First-principles data

PBEsol predicts that Pb:ZrO2 in the antipolar Pbca phase, 9.38 cation% Pb, with compensating V_O on 4.69% of O sites (stress-free, one quasi-random Zr29Pb3O61 cell) (remark: not checked against measurements) has an energy relative to the polar orthorhombic Pca2_1 phase of -6.7 meV per formula unit.

r2SCAN+rVV10 gives the reaction SiH2Cl* → SiH2* + Cl* (decomposition of an adsorbed fragment; the group's Cl moves to a surface Si atom that is three or more bonds from its site, and its Si atom bonds to a surface Si atom that is bonded to its site) at two neighbouring rebonded atoms at a step's foot (Si-SiH2Cl and Si-Cl) on otherwise uncovered (2×1) Si(001) with SB steps in the rebonded configuration (4.73 nm² cell) (remark: not checked against measurements; a bare dimer is flat rather than buckled in some state; the steps were kept buckled, though a level form with spins is lower in some methods) an E_rxn of -0.59 eV.

PBEsol predicts that the Σ11 (113)[1-10] symmetric tilt grain boundary in diamond-cubic Ge (remark: not checked against measurements) has a work of separation (W_sep) of 1.89 J/m^2.

RPBE predicts that a single Cu adatom on Ni(111) under 1.5% of biaxial compression (remark: the same calculation in r2SCAN+rVV10 missed its lab check on metal adatoms) has an energy of adsorption from the free atom (negative for stable adsorption) of -2.524 eV.

PBEsol ΔSCF on r2SCAN geometries predicts that interstitial O next to interstitial O in cubic Y2O3 (space group Ia-3) (charge 0, atom: Y with 8 O at 2.22 to 2.46 Å, 2.2 Å from the defect) (remark: such values missed their lab check, which had only other elements) has an Y 3d XPS chemical shift vs. the equivalent site in the defect-free crystal of 0.08 eV and an Y 3d core-level shift with respect to the site-averaged pristine bulk value of 0.05 eV.

r2SCAN gives an O atom (bonded to 3 In and 1 Zn; 2.73 Å from the defect) at an O vacancy holding two H (charge +2; as one H on metal and a hydroxyl; the missing O was bonded to 3 In; nearest metals In at 2.0 Å, In at 2.1 Å, In at 2.3 Å, Zn at 3.1 Å and In at 3.2 Å) in amorphous-phase InGaZnO4 (remark: not checked against measurements; a learned potential made the glass; without the cell's charged background, about 0.2 eV higher per unit of positive charge; with the core hole its sign may differ) an initial-state oxygen 1s core-electron binding energy minus its mean value in the film without defects of 0.16 eV and an initial-state O 1s core-level shift (CLS) from the same atom's binding energy in the pristine structure of 0.05 eV.

HSE06 predicts that O-deficient site (V_O) with 2 F added, close to the a-HfO2/a-In3GaZn2O8 interface (0.1 Å into the amorphous HfO2 from interface 1) (remark: one site in one model; a lower structure may be missing; not checked against measurements) has a binding energy, positive = bound, referenced to 2 separate F interstitial atoms 5.7 Å into the amorphous HfO2, at E_F = E_V(a-In3GaZn2O8) of -1.70 eV, a BE (positive if bound) vs. 2 separate interstitial F 5.7 Å into a-HfO2, E_F at the a-In3GaZn2O8 gap centre of 0.34 eV and a BE (positive if bound) vs. 2 separate interstitial F 5.7 Å into a-HfO2, E_F set at the a-In3GaZn2O8 CBM of 0.34 eV.

rev-vdW-DF2 predicts that Al(CH3CH(CH2)CH3)F2 adsorbed on Al-terminated Al3Ti(110) has a change in zero-point energy upon adsorption of -0.01 eV, a total net Bader charge summed over the adsorbate atoms of -1.04 e, a ΔΦ_ads at an area of 1.4 nm² per adsorbate of 0.12 eV and a highest harmonic wavenumber of the adsorbate of 2994 cm-1.

LC-ωPBE-D3(BJ)/SMD//B3LYP-D4 gives the aqueous reaction Si(NH2)3(NHSi(OH)3) + H3PO4 → Si(NH2)3(OP(O)(OH)2) + Si(OH)3(NH2) (undissociated molecules at 1 mol/L in pure water, no explicit solvent) (remark: checked against only a few measurements) a Δ_rG(25 °C) of -76.5 kJ mol⁻¹.

rev-vdW-DF2 gives AlCl3 adsorbed on W(110)-(2×1)-O with 0.5 ML O in threefold hollows (coverage 0.88 per nm², intact) (remark: not checked against measurements; counts from the monomer, though the vapour can be largely dimers; at best metastable, as a reacted form is lower in r2SCAN+rVV10) an adsorption energy (negative if bound) of -1.67 eV.

r2SCAN+rVV10 gives the band of the bend of OH bonded to two Hf (the higher in wavenumber of 2 such; one mode per cell) at the reacting site after the step O-H* + O-HfCl3* → (O)2HfCl2* + HCl (earlier: HfCl4 binds at O-H and loses Cl as HCl) on hydroxylated (-111)-oriented monoclinic HfO2 surface with 2.3 × 10¹⁴ terminal and 2.3 × 10¹⁴ bridging OH per cm² (1.3 nm² cell) (remark: not checked against measurements; the product may have lower forms) an infrared intensity I_⊥ (per cell, field perpendicular to the surface plane) of 1.2 km/mol.

PBEsol predicts that the [-12-10]-oriented step edge, as found on vicinal surfaces inclined toward (0001), on the (10-11) face of Ru (space group No. 194) (unreconstructed, terrace ending in a close pair of planes, one layer high, from the vicinal (20-23) surface with terraces 10.8 Å wide, lowest-energy edge termination in PBEsol, whose least coordinated atom is Ru with 7 neighbours) (remark: such dipoles came out smaller than the few measured ones) has a step-induced dipole moment μ per edge repeat (μ > 0 lowers the work function) of 0.175 D.

transition-state theory on rev-vdW-DF2//r2SCAN+rVV10 predicts that the reaction O-H* + Hf(NMe2)4 → O-Hf(NMe2)3* + HNMe2 (Hf(NMe2)4 = tetrakis(dimethylamido)hafnium) at a full inhibitor layer of butylphosphonic acid (bound by BuPO3H2 + OH* → PC4H10O3* + H2O; 3.4 per nm²) on a-TiO2 with an OH site density of 4.1 sites/nm² (1.46 nm² cell, gas at 10 Pa) (remark: not checked against measurements; from a constrained structure, not a true saddle; one patch of a glass that a learned potential made; with estimated vibrations) has a decadic logarithm of the rate coefficient in s⁻¹ for reaction out of the adsorbed state at 250 °C of -51.4.

HSE06 at r2SCAN's lattice gives an interstitial H atom adjacent to a Ga vacancy defect in wurtzite GaN (space group No. 186) (charge -1, C1 but nearly Cs symmetry) a H-N bond distance at the defect site of 1.028 Å and a d(H···N) from the defect H to the closest acceptor it faces of 2.53 Å.

r2SCAN+rVV10 predicts that HfO2, tetragonal, S.G. P42/nmc, cation sites 3.12% In and 3.12% Ta (stress-free, one quasi-random Hf30InTaO64 cell) (remark: this method missed its lab check) has an energy relative to the polar orthorhombic Pca2_1 phase of 77.8 meV per formula unit.

r2SCAN+rVV10 predicts that the reaction [C5H13O2Si]* + Ru(tmm)(CO)3 → [C5H13O2Si]Ru(tmm)(CO)2* + CO (Ru(tmm)(CO)3 = tricarbonyl(trimethylenemethane)ruthenium) at a full inhibitor layer of trimethoxy(propyl)silane (bound by Si(nPr)(OMe)3 + H* → SiC5H13O2* + CH4O; 2.0 per nm²) on a-WO3 with 4.1 OH/nm² (W native oxide model) (1.46 nm² cell) (remark: not checked against measurements; an unconfirmed saddle; one patch of a glass that a learned potential made) has a transition-state energy relative to the separated reactants of 1.39 eV and an energy barrier with respect to the adsorbed state of 1.94 eV.

transition-state theory with Eckart tunneling on ωB97M-V//ωB97X-D3(BJ) (ωB97X-V for some structures) predicts that the gas-phase reaction MoOCl4 + Si(NH2)(OSiH3)3 → Mo(OSi(OSiH3)3)(NH2)Cl4 (second reactant: a molecular model of an amino group on oxide; surface modeled: silicon oxynitride) (remark: not checked against measurements) has a log₁₀ of the second-order rate constant (cm³ molecule⁻¹ s⁻¹) in the infinite-pressure limit at 100 °C of -29.5, a log₁₀ of the second-order rate constant (cm³ molecule⁻¹ s⁻¹) in the infinite-pressure limit at 200 °C of -27.0, a log₁₀ of the second-order rate constant (cm³ molecule⁻¹ s⁻¹) in the infinite-pressure limit at 300 °C of -25.3 and a log₁₀ of the second-order rate constant (cm³ molecule⁻¹ s⁻¹) in the infinite-pressure limit at 400 °C of -24.1.

a collision-limit estimate on r2SCAN-D4//PBE0-D3(BJ) gives the gas-phase reaction BHI2 → BHI + I (remark: not checked against measurements) a log10 of the upper limit to the high-pressure-limit rate constant (s⁻¹) at 200 °C of -19.7, a log10 of the upper limit to the high-pressure-limit rate constant (s⁻¹) at 300 °C of -13.3 and a log10 of the upper limit to the high-pressure-limit rate constant (s⁻¹) at 400 °C of -8.9.

LDA on r2SCAN+rVV10 geometries gives the 8-cation-layer α-Al2O3(01-12) slab (corundum, R-3c) in vacuum (indexed on a 4.8 × 4.8 × 13.0 Å cell, with 1 × (O replaced by NH) on each face per 24 Å² cell) (remark: not checked against measurements; sensitive to the arrangement of H) a size of the vacuum-level shift from one face to the other of 0.00 eV.

HSE06+rVV10 on r2SCAN+rVV10 geometries gives single Ni atom on freestanding 1H-MoSe2 monolayer with one Se vacancy in the top Se layer (where it lands from above, in a periodic sheet of 80 atoms) an ε_HOMO relative to E_vac on the atom's side of -5.72 eV and a lowest unoccupied level relative to vacuum on the atom side of -4.14 eV.

HSE06 on r2SCAN geometries gives an O atom (bonded to 2 In and 1 Ga; 3.86 Å from the defect) at interstitial H (charge -1; as H on metal; nearest metals In at 1.9 Å, In at 2.2 Å, In at 2.5 Å, In at 3.4 Å and In at 3.6 Å) in a-In–Ga–Zn–O with cation ratio In:Ga:Zn = 10:1:1 (remark: such values missed their lab check; a learned potential made the glass; usually not the lowest form at this charge; includes a lasting rearrangement of the glass) an oxygen-17 quadrupolar coupling C_Q of 5.89 MHz.

PBE0-D3(BJ) predicts that gaseous GeCl3(OtBu) has a shortest centre–ligand Ge–Cl bond length of 2.113 Å, a longest Ge–Cl coordination distance at the Ge center of 2.126 Å, a Ge-O bond distance, center to ligand of 1.729 Å, an intrinsic atomic orbital charge on the central Ge of 1.19 e and a Q_Bader of the central Ge of 2.13 e.

r2SCAN predicts that an N-Si2Ga dangling bond near the polar GaN/Si3N4 interfaces (1.1 Å into the amorphous Si3N4 from interface 1, the Ga face, (0001), of GaN against Si3N4, total charge +1, reaction: N-H + H on an anion → bare N + H2) (remark: one path at one site in one model; not checked against measurements) has a reactant-state energy relative to the separated neutral dangling bond, H2 gas molecule and hole at the top of the GaN valence band of -2.65 eV.

r2SCAN gives a Ga atom (bonded to 4 O; 3.03 Å from the defect) at an O vacancy (charge +2; the missing O was bonded to 2 In and 1 Ga; nearest metals Ga at 2.0 Å, Ga at 2.4 Å, In at 2.4 Å, In at 3.0 Å and Ga at 3.0 Å) in a-In–Ga–Zn–O with cation ratio In:Ga:Zn = 1:3:2 (remark: not checked against measurements; a learned potential made the glass; includes a lasting rearrangement of the glass; without the cell's charged background, about 0.2 eV higher per unit of positive charge; with the core hole its sign may differ) an initial-state gallium 1s core-electron binding energy minus its mean value in the film without defects of -0.44 eV and an initial-state Ga 1s core-level shift (CLS) from the same atom's binding energy in the pristine structure of 0.08 eV.

r2SCAN+rVV10 predicts that the 6-cation-layer free-standing (0001) slab of hexagonal wurtzite AlN (P63mc) (2×2 cell, with 2 × (NH2⁻ added on the positive face and H⁺ added on the negative face) per 33 Å² cell) (remark: not checked against measurements) has a vertical distance from cation layer 1 to cation layer 2, counted from the surface with positive bound charge of 2.384 Å, a vertical distance from cation layer 2 to cation layer 3, counted from the surface with positive bound charge of 2.458 Å, a vertical distance from cation layer 3 to cation layer 4, counted from the surface with positive bound charge of 2.433 Å, a vertical distance from cation layer 4 to cation layer 5, counted from the surface with positive bound charge of 2.438 Å and a vertical distance from cation layer 5 to cation layer 6, counted from the surface with positive bound charge of 2.416 Å.

LAK ΔSCF on r2SCAN geometries predicts that the O atom (of those within 4 Å) whose 1s level changes most at an O vacancy (charge 0) in amorphous In-Ga oxide (In:Ga = 1:5) (remark: not checked against measurements; a learned potential made the glass; some sites include a lasting rearrangement of the glass) has an O 1s ⟨ΔE_b⟩ over 8 sites (zero at the mean O binding energy of the film without defects) of 0.09 eV, a minimum ΔE_B(O 1s) over 8 sites, referenced to the mean for O in the defect-free film of -0.62 eV, an O 1s core-level binding energy shift relative to the O average in the defect-free film (maximum over 8 sites) of 0.66 eV, a 1σ scatter in ΔE_B(O 1s) over 8 sites of 0.49 eV, a mean O 1s core-level binding-energy shift over the 4 sites bonded to 3 Ga (relative to the O mean in the defect-free film) of 0.36 eV and an O 1s core-level binding energy shift relative to the O average in the defect-free film, averaged over the 3 sites bonded to 1 In and 2 Ga of -0.06 eV.

r2SCAN predicts that O interstitial in amorphous In-Ga-Zn-O (In:Ga:Zn = 1:1:2) (at a site where it rests at charge 0 as a peroxide ion, with O bonded to Ga at 1.89 Å, Ga at 1.97 Å, and O bonded to Zn at 2.10 Å, In at 2.14 Å, Fermi level at the conduction band minimum, against ½O2) (remark: a learned potential made the glass; not checked against measurements, and a related check on crystals missed; a single hole may be bound too weakly; one site in one model) has a charged-state formation energy (q = -1) of 0.12 eV.

PBEsol + Boltzmann transport with a constant relaxation time predicts that Pd3P (space group No. 62) (r2SCAN structure, axes c < a < b) (remark: the same calculation in r2SCAN missed its lab check on Hall coefficients for a constant mean free path) has an ordinary low-field Hall coefficient R_H for B ∥ a at 295 K (negative for electrons) of 0.617 ×10⁻¹⁰ m³/C, a 295 K ordinary Hall coeff. (low field, B along b, − for electrons, + for holes) of -1.17 ×10⁻¹⁰ m³/C, a low-field ordinary R_H (295 K, H ∥ c) of -1.68 ×10⁻¹⁰ m³/C and an orientation-averaged normal Hall coefficient at 295 K (low field, negative for n-type conduction) of -0.742 ×10⁻¹⁰ m³/C.

PBEsol gives randomly placed Si atoms on Hf sites in Hf2Si (space group I4/mcm) (6.2 per 100 lattice sites, or 9% of the Hf sites) a typical d_NN(Si–Si) of 2.53 Å, a typical separation of Si from its nearest Hf neighbour of 2.73 Å and a typical d_NN(Hf–Hf) of 2.90 Å.

a mean-field microkinetic model on RPBE//rev-vdW-DF2 (worse than guessing on published processes) gives thermal ALD of CuAl2 on Al-terminated θ-CuAl2(001) from [Cu(iPr-amd)]2, then Al(CH3)3 (doses: 10 Pa for 2 s then 100 Pa for 10 s, with 5 s purges, iPr-amd: N,N'-diisopropylacetamidinate) (remark: this model missed its lab check; the precursor already loosens a ligand as it lands; the model has no sink for the precursor's carbon, so any that stays limits growth; saturation is unsure, as dense layers rebuild the surface; the cycles deposit an excess of the co-reactant's metal, with solid AlN favoured; the co-reactant alone keeps depositing its own metal) a net growth per cycle of aluminum at a deposition temperature of 400 °C of 2.2 atoms/nm² and a net growth per cycle of copper at a deposition temperature of 400 °C of 0.0059 atoms/nm².

transition-state theory on r2SCAN+rVV10 (no better than guessing on published processes) gives the initial uptake of tetrakis(dimethylamido)hafnium after the inhibitor 2,2,6,6-tetramethyl-3,5-heptanedione (enol) (100 Pa; a full layer wherever it stays) on bare Cu(111) as against amorphous SiO2 with 4.1 × 10¹⁴ OH/cm² (precursor at 10 Pa) (remark: this method missed its lab check on sticking probabilities; first steps on ideal surfaces, not a film's selectivity; one patch of a glass that a learned potential made; the limits are for a further step that takes 1 s or no time; the slab has a lower form; this approach missed its lab check on selectivity; uptake on Cu(111) may be too high; uptake on SiO2 is rough) a lower limit of log_10[R_uptake(Cu(111))/R_uptake(SiO2)] at 250 °C of 2.7, a lower limit of log_10[R_uptake(Cu(111))/R_uptake(SiO2)] at 350 °C of 2.3, a log10(uptake rate on Cu(111) / uptake rate on SiO2) at 250 °C, upper limit of 13.4 and a log10(uptake rate on Cu(111) / uptake rate on SiO2) at 350 °C, upper limit of 12.4.

rev-vdW-DF2 gives the reaction 6 Pt(CH3)2(cod)(g) + 5 SiHCl3(g) → Pt6Si5(s) + 6 CH2CHCCH(g) + 12 C2H2(g) + 7 H2(g) + 12 CH3(g) + 15 HCl(g) (cod: 1,5-cyclooctadiene) (remark: this method missed its lab check, putting depositions too far uphill) an electronic energy change of the reaction, ΔE of 69.30 eV, a ΔG_rxn (200 °C, each gas at 1 bar) of 32.04 eV, a ΔG_rxn (300 °C, each gas at 1 bar) of 25.46 eV and a ΔG_rxn (400 °C, each gas at 1 bar) of 18.86 eV.